DFT results

| Compound | Case | Method | Remark | Result |
|---|---|---|---|---|
| native oxide of molybdenum, modeled as amorphous MoO$_3$ with 4.1 OH per nm² | bis(ethylcyclopentadienyl)ruthenium adsorbed on a full inhibitor layer of butanethiol (bound by BuSH + OH* → C4H9S* + H2O; 4.1 per nm²), 1.46 nm² cell | HSE06-D3(BJ)//r2SCAN+rVV10 | not checked against measurements; one patch of a glass that a learned potential made | non-dissociative adsorption energy (negative if bound) -0.94 eV |
| Ge(100)-(2×1), with one H on each dimer atom | reaction Ge-H* + Hf(NMe2)4 → Ge-NMe2* + HfH(NMe2)3 (Hf(NMe2)4 = tetrakis(dimethylamido)hafnium), 1.28 nm² cell, gas at 10 Pa | transition-state theory on optB88-vdW//r2SCAN+rVV10 | r2SCAN+rVV10 missed its lab check on sticking probabilities; a lower path may exist; with estimated vibrations | base-10 logarithm of the per-site net rate in s⁻¹ at 150 °C, assuming no competing reactions -6.2; base-10 logarithm of the per-site net rate in s⁻¹ at 250 °C, assuming no competing reactions -5.0; base-10 logarithm of the per-site net rate in s⁻¹ at 350 °C, assuming no competing reactions -4.4; base-10 logarithm of the per-site net rate in s⁻¹ at 450 °C, assuming no competing reactions -4.1 |
| bare Cu(111) slab | reaction [C3H7O]* + Hf(NMe2)4 → NMe2* + [C3H7O]Hf(NMe2)3 (Hf(NMe2)4 = tetrakis(dimethylamido)hafnium) at a full inhibitor layer of isopropanol (bound by iPrOH → C3H7O* + ½ H2; 3.4 per nm²), less one molecule per cell,, 1.48 nm² cell | rev-vdW-DF2//r2SCAN+rVV10 | not checked against measurements | E(adsorbed products) − E(separated reactants) -0.90 eV; reaction energy between isolated reactants and isolated products 0.02 eV |
| OH-terminated amorphous SiO$_2$ (4.1 OH nm⁻²) | MoO2Cl2 adsorbed on a full inhibitor layer of (dimethylamino)dimethyl(octyl)silane (bound by SiMe2(nOct)(NMe2) + H* → SiC10H23* + C2H7N; 2.8 per nm²), 1.45 nm² cell | transition-state theory on r2SCAN+rVV10 | not checked against measurements; one patch of a glass that a learned potential made; the slab has a lower form; with estimated vibrations | Arrhenius E$_{des}$ for intact molecular desorption at 400 °C 0.53 eV; log10(ν$_{des}$ / s⁻¹) for desorption of the intact molecule at 400 °C 16.4; decadic logarithm of the molecular desorption rate constant in s⁻¹ at 250 °C 11.3; decadic logarithm of the molecular desorption rate constant in s⁻¹ at 400 °C 12.5; decadic logarithm of the molecular desorption rate constant in s⁻¹ at 550 °C 13.2 |
| wurtzite CoO(0001) with 5.7 bridging OH per nm² (a model of cobalt's native oxide), carrying the product of Ru(dmbd)(CO)3 → Ru(dmbd)(CO)2* + CO | reaction Ru(dmbd)(CO)2* + H2 → Ru(dmbd)(CO)2(H2) (which leaves the surface), 1.40 nm² cell, gas at 10 Pa | transition-state theory on rev-vdW-DF2//r2SCAN+rVV10 | not checked against measurements; this method nearly closes the oxide's gap | Arrhenius E$_a$ of the reaction from the adsorbed state at 250 °C 1.03 eV; log10 of the rate constant from the adsorbed state in s⁻¹ at 250 °C 1.6; log10 of the reactive sticking coefficient at 250 °C -11.7 |
| OH-terminated amorphous HfO$_2$ (6.7 OH nm⁻²) | tetrakis(dimethylamido)hafnium adsorbed on a full inhibitor layer of 1,2-ethanedithiol (bound by ethanedithiol + OH* → C2H5S2* + H2O; 3.3 per nm²), 1.19 nm² cell | transition-state theory on ωB97M-V//r2SCAN+rVV10 | not checked against measurements; one patch of a glass that a learned potential made; with estimated vibrations | Arrhenius E$_{des}$ for intact molecular desorption at 250 °C 0.94 eV; decadic logarithm of the molecular desorption rate constant in s⁻¹ at 150 °C 9.2; decadic logarithm of the molecular desorption rate constant in s⁻¹ at 250 °C 11.4; decadic logarithm of the molecular desorption rate constant in s⁻¹ at 350 °C 12.8 |
| bare (100) face of TiN | reaction [C2H5S]* + Mo(CO)6 → [C2H5S]Mo(CO)5* + CO at a full inhibitor layer of ethanethiol (bound by EtSH → C2H5S* + ½ H2; 5.0 per nm²), 1.78 nm² cell | optB88-vdW//r2SCAN+rVV10 | not checked against measurements; an unconfirmed saddle; its electronic state is in doubt; other bonds change too | activation barrier relative to the adsorbed state 1.55 eV |
| Si(100)-(2×1) with one Si–OH and one Si–H per dimer and all Si–OH sites along the same edge of the row | MoCl5 adsorbed on a full inhibitor layer of (dimethylamino)trimethylsilane (bound by SiMe3(NMe2) + H* → SiC3H9* + C2H7N; 3.4 per nm²), 1.18 nm² cell, gas at 10 Pa | transition-state theory on optB88-vdW//r2SCAN+rVV10 | not checked against measurements; with estimated vibrations | lg θ$_{eq}$ for molecular adsorption at 400 °C, with no reactions considered -7.5 |